Simulation summary

| Formula | Space group | System | Functional | Result | lab value |
|---|---|---|---|---|---|
| LiScF4 | R-3m, #166 | [0001], [1-100] shear strain component = +1.5% | DFT (PBE) | calculated band-gap energy 5.98 eV | - |
| InBAlN3 | Cm, #8 | - | PET-OMAD-S (machine-learned potential) | V/N 10.6 Å^3/atom | - |
| CoRh | P4/mmm, #123 | 6 GPa | DFT (PBEsol) | electronic density of states near the Fermi level (within about 0.2 eV) 1.232 states/eV per atom; DOS spin polarization near E_F -27.27 %; maximum local spin moment 1.760 μB | - |
| BaSrTi2O6 | Fm-3m, #225 | - | DFT-LDA | calculated band-gap energy 1.70 eV | Ba0.5Sr0.5TiO3 (alloy, Pm-3m): optical gap = 3.2 eV (film, spin-coated at 8000 rpm on Si, annealed at 850 C, Tauc plot from reflectance) |
| Mn2NBr | P3m1, #156 | same cell size and shape as Co2NBr | DFT (PBEsol) | calculated band-gap energy 0.00 eV | - |
| TaNbO4 | Cmmm, #65 | 2.5 GPa | DFT (PBE) | V/N 11.9 Å^3/atom | - |
| HfV2TiSi8 | Cm, #8 | - | r2SCAN meta-GGA | average V-site bond length (10 nearest neighbors) 2.630 Å | - |
| SnGe2SiO8 | Pmmm, #47 | - | DFT (PBE) | bulk modulus B_0 205 GPa | - |
| RuSi | P213 | on the lattice of FeSi | r2SCAN meta-GGA | mean nearest-neighbour distance 2.280 Å; average Ru-site bond length (13 nearest neighbors) 2.520 Å | - |
| RuIrSi4 | P4/mmm, #123 | (110) in-plane biaxial strain of -1% | DFT (PBE) | electronic density of states near the Fermi level (within about 0.2 eV) 0.570 states/eV per atom; E_strain 0.716 meV per atom; average in-plane stress (tensile positive) -0.499 GPa | - |
| BaSeO3 | P21/m | - | DFT (PBEsol) | Debye temperature from elastic wave velocities 286.8 K | - |
| GaTe | - | isolated sheet, in-plane ε_xx = ε_yy = +1.5% | PBE+D3(BJ) | lowest optical phonon frequency at Γ (imaginary shown as negative) 40.91 1/cm | - |